- monoclinic HfO2 (P21/c), Ca on Hf's site next to S on O's site, charge -1, spin 1/2, on the O site with 3 Hf at a mean 2.08 Å, about C1 symmetry, nucleus: S with 2 O at 2.35 to 2.57 Å, 3 Hf at 2.43 to 2.75 Å and 1 Ca at 2.90 Å, part of the defect and with the most spin: r²SCAN on HSE06 geometries (remark: this charge is never the stable one) ³³S nuclear quadrupole coupling constant -29.5 MHz, local spin population from Voronoi analysis 0.565 electrons
- AlAs:Ge (F-43m, N_Ge = 6.8×10²⁰ cm⁻³, 3.12% of As sites), non-SOC calculation, ordered array of neutral impurities, host at its undoped r2SCAN lattice constants: LAK on r²SCAN geometries (remark: not checked against measurements) mean energy of the minority-spin Ge p level in the valence band (above the valence band edge) -0.350 eV, bottom of the minority-spin Ge p level in the valence band (above the valence band edge) -0.54 eV, top of the minority-spin Ge p level in the valence band (above the valence band edge) -0.15 eV, filling of the minority-spin Ge p level in the valence band 98 %, share on Ge of the minority-spin Ge p level in the valence band 28 %
- the fifth transition state in the aqueous cleavage of the Ge-O bond of GeF3-OSi(OH)3 (a cluster model of a silicate of Ge) by HF with H3O⁺, 3 further explicit waters, etchant at 1 mol/L, its parts already together, associative path; at this point: Ge-O breaks: B3LYP-D4/C-PCM distance between the central Ge and the leaving O 2.939 Å, absolute value of the imaginary frequency 58 cm^-1
- AlCl3 on the Al-terminated RuAl(100) surface with a precoverage of 2.5 EtCp per nm², periodic surface cell of 1.61 square nanometres: r²SCAN+rVV10//rev-vdW-DF2 (remark: the same calculation in rev-vdW-DF2 missed its lab check on clean surfaces; the search may have missed a lower arrangement of the layer; the clean surface's cell may differ in width) change in adsorbate binding energy from the clean surface (positive = weakened, negative = strengthened) 0.65 eV
- (101) surface of α-cristobalite SiO2 bearing 2.4 trimethylsiloxy and 2.4 OH groups per square nanometer, B atom (in BH3; bonded to 3 H, and to C and Si of the surface) of reacted BH3 (turned into CH6B (with CH3 from the slab, on Si)), surface concentration Γ = 0.61 nm⁻²: HSE06 ΔSCF on r²SCAN+rVV10 geometries (remark: its lab check passed, but had no case like this; one of several forms of this termination; other products may be lower) B 1s core-level binding energy (CLBE, from the surface's pre-adsorption vacuum level, aligned to one measured peak) 193.94 eV
- cleavage of the Si–N bond by HF in water for the Si(OH)3-N(CH3)SiH3 cluster model of SiCN, 3 additional explicit water molecules, 1 M etchant, associative mechanism: ωB97M-V/C-PCM//B3LYP-D4 (remark: this method missed its lab check) Gibbs free energy of the reactant complex relative to the separated reactants at 25 °C 26.2 kJ mol⁻¹, activation free energy from the separated reactants to the first transition state (Si–F bond formation) at 25 °C 38.1 kJ mol⁻¹, ΔG of the adduct intermediate with respect to the separate reactants at 25 °C -18.2 kJ mol⁻¹, ΔG(isolated reactants → transition state 2) for cleavage of the Si–N bond at 25 °C -3.4 kJ mol⁻¹, ΔG_PC relative to isolated reactants (T = 25 °C) -37.5 kJ mol⁻¹
- NiCl2* → NiCl* + Cl* step on Ni-terminated δ-Ni2Si(100), indexed with b < a < c, at an Si precoverage of 13.4 nm⁻², periodic surface cell of 1.05 square nanometres: r²SCAN+rVV10//rev-vdW-DF2 (remark: the same calculation in rev-vdW-DF2 missed its lab check on clean surfaces' barriers; the surface itself rearranges; it may split as it lands; the saddle is mainly another motion than the bond's breaking) energy barrier for the surface reaction from the adsorbed initial state 0.16 eV
- α-N4Si3, Ti substitutional on Si (TiSi), at the 6c position, 4 × N at ⟨d⟩ = 1.74 Å: r2SCAN (remark: the spin is unsure) μ_Ti in the PAW sphere at defect charge state q = -3 0.73 μB
- gaseous TaF4(NiPr2), name: (diisopropylamido)tetrafluorotantalum: B2GP-PLYP-D3(BJ)//ωB97X-D3(BJ) (remark: not checked against measurements) vertical IP 9.57 eV, vertical electron affinity -0.08 eV, adiabatic electron affinity EA_ad 0.63 eV, vertical photodetachment energy of the anion 1.33 eV
- cubic diamond (C), Be–vacancy pair (VC–BeC), Q = +1, S = 1/2, point group ~Cs: PBEsol on HSE06 geometries (remark: may not be the lowest state of this charge) net spin magnetization summed over all Be sites 0.12 electrons, net spin magnetization summed over all C sites 0.88 electrons
- orthorhombic NiSi (Pnma), Br at a vacancy trap on the Si sublattice, Br coordinated by 6 Ni and 2 Si: RPBE on rescaled r²SCAN geometries (remark: not checked against measurements; the small cell strains the interstitial, raising its energy) binding energy of interstitial bromine to the vacancy excluding ZPE (positive for attraction) 3.50 eV, Br–vacancy binding energy (relative to interstitial Br, positive for attraction, with r2SCAN ZPE correction) 3.50 eV
- orthorhombic (Pca2_1) Hf0.5Zr0.5O2(001) ferroelectric capacitor with O-terminated IrO2(100) electrodes at zero bias, 8 cation planes thick, ordered alloy, rutile IrO2 strained to fit the film, abrupt single-domain model, polarization counted from cubic fluorite, with 1/2 N added for each outermost cation at its top interface, polarized away from the top interface: PBEsol on r²SCAN+rVV10 geometries (remark: not checked against measurements; an electrode reconstructed) out-of-plane electric field E_z inside the film (negative if antiparallel to P) -7.2 MV/cm
- F⁻-induced Al–N bond scission in the AlN model cluster Al(OH)F(H2O)-NHAl(OH)2(H2O) in water, 3 added explicit waters, c(etchant) = 1 mol/L, via initial addition of the new group to the metal: ωB97M-V/SMD//B3LYP-D4 (remark: this method missed its lab check; includes the metal's uptake of water; the metal may hold too few waters; forms with a further bridge, which can be much lower, were left out) E_elec(RC) rel. to isolated reactants -79.6 kJ mol⁻¹, E_el(TS1) − E_el(separated reactants) for Al–F bond formation with H transfer -70.4 kJ mol⁻¹, electronic energy, with respect to the isolated reactants, of the intermediate with the bond unbroken and a new group other than H2O bound to the metal centre -124.7 kJ mol⁻¹, electronic energy of TS2 (Al-N bond cleavage) relative to the separated reactants -69.5 kJ mol⁻¹, ΔE_elec of the product complex vs. separated reactants -156.5 kJ mol⁻¹
- interstitial F at the Σ3 (112)[1-10] symmetric tilt grain boundary in L12 Al3Sc, solute coverage 1.22 atoms/nm²: r2SCAN nearest-neighbour F–Al spacing (minimum) 1.88 Å, nearest-neighbour F–Sc spacing (minimum) 2.20 Å, net Bader charge of the F solute atom -1.05 e, change in grain boundary normal expansion with respect to the clean boundary 0.13 Å
- single-layer ZrOI2 with the NbOI2-type structure, with the ferroelectric distortion removed, cell fully relaxed: r2SCAN (remark: not checked against measurements; it has no polar well) total energy with respect to the polar structure 0.0 meV per 8-atom cell
- amorphous In-Ga oxide (In:Ga = 1:2), Ga atom (neighbours O at 1.80, 1.83 and 1.85 Å; H at 1.70 Å; nearest metal Ga at 3.03 Å; 1.7 Å from the defect) at an O vacancy holding one H (charge +1; as H on metal; the missing O was bonded to 1 In and 3 Ga; nearest metals Ga at 1.9 Å, Ga at 1.9 Å, Ga at 2.4 Å, In at 2.7 Å and Ga at 3.2 Å): r2SCAN (remark: not checked against measurements; a learned potential made the glass; without the cell's charged background, about 0.2 eV higher per unit of positive charge; with the core hole its sign may differ) initial-state Ga 1s core-level binding energy shift relative to the Ga average in the defect-free film 0.15 eV, defect-induced initial-state shift in the Ga 1s binding energy of the same atom 0.36 eV